Computed values

Compound; Space group; System; Theory; Remark; Result
ZnInGaO4; R3m; substitutional Li on the Ga site (Li_{Ga}), ordered model, charge -2, no free-carrier scattering, 1e20 defects/cm³; PBEsol (partly with r2SCAN force constants) + T-matrix and Boltzmann transport; "the same calculation in r2SCAN missed its lab check on dopants that give free carriers; the defect's scattering is probably a little low; the real, disordered material conducts heat much less well"; "mean phonon-defect scattering rate from the force-constant change alone (0.5 THz) 0.043 ns⁻¹; mean phonon-defect scattering rate from the force-constant change alone (1 THz) 0.71 ns⁻¹; mean phonon-defect scattering rate from the force-constant change alone (1.5 THz) 4.5 ns⁻¹; mean phonon-defect scattering rate from the force-constant change alone (2 THz) 62 ns⁻¹; mean phonon-defect scattering rate from the force-constant change alone (3 THz) 40 ns⁻¹; mean phonon-defect scattering rate from the force-constant change alone (4 THz) 68 ns⁻¹"
wurtzite AlN; P63mc; interstitial O, charge -2, no free-carrier scattering, 1e20 defects/cm³; PBEsol (partly with r2SCAN force constants) + T-matrix and Boltzmann transport; "the same calculation in r2SCAN missed its lab check on dopants that give free carriers; the defect's scattering is probably a little low"; "mean phonon-defect scattering rate from the force-constant change alone (2 THz) 3.9 ns⁻¹; mean phonon-defect scattering rate from the force-constant change alone (3 THz) 31 ns⁻¹; mean phonon-defect scattering rate from the force-constant change alone (4 THz) 180 ns⁻¹; mean phonon-defect scattering rate from the force-constant change alone (6 THz) 140 ns⁻¹; mean phonon-defect scattering rate from the force-constant change alone (8 THz) 150 ns⁻¹; mean phonon-defect scattering rate from the force-constant change alone (12 THz) 120 ns⁻¹"
4H-SiC; P63mc; S on C's site, 4H polytype, hexagonal (h) C site, neutral, 1e20 defects/cm³; PBEsol (partly with r2SCAN force constants) + T-matrix and Boltzmann transport; "the same calculation in r2SCAN missed its lab check; from a small supercell, whose images affect the defect strongly"; "mean phonon-defect scattering rate from the force-constant change alone (2 THz) 0.16 ns⁻¹; mean phonon-defect scattering rate from the force-constant change alone (3 THz) 0.99 ns⁻¹; mean phonon-defect scattering rate from the force-constant change alone (4 THz) 4.1 ns⁻¹; mean phonon-defect scattering rate from the force-constant change alone (6 THz) 70 ns⁻¹; mean phonon-defect scattering rate from the force-constant change alone (8 THz) 110 ns⁻¹; mean phonon-defect scattering rate from the force-constant change alone (12 THz) 95 ns⁻¹"
wurtzite GaN; P6_3mc; substitutional Zn on the Ga site (Zn_{Ga}), charge -1, no free-carrier scattering, 1e20 defects/cm³; r2SCAN + T-matrix and Boltzmann transport; "this method missed its lab check on dopants that give free carriers; the defect's scattering is probably a little low"; "mean phonon-defect scattering rate from the force-constant change alone (1 THz) 0.012 ns⁻¹; mean phonon-defect scattering rate from the force-constant change alone (1.5 THz) 0.063 ns⁻¹; mean phonon-defect scattering rate from the force-constant change alone (2 THz) 0.21 ns⁻¹; mean phonon-defect scattering rate from the force-constant change alone (3 THz) 1.5 ns⁻¹; mean phonon-defect scattering rate from the force-constant change alone (4 THz) 17 ns⁻¹; mean phonon-defect scattering rate from the force-constant change alone (6 THz) 28 ns⁻¹"